Calculated properties

When zinc blende ZnO with Na on 8.33% of the cation sites and Sc on 8.33% of the cation sites (stress-free, one quasi-random Zn40Na4Sc4O48 cell) is calculated with HSE06 on r2SCAN+rVV10 geometries (remark: this method missed its lab check), the theoretical E_gap (counting any defect levels) is 2.48 eV.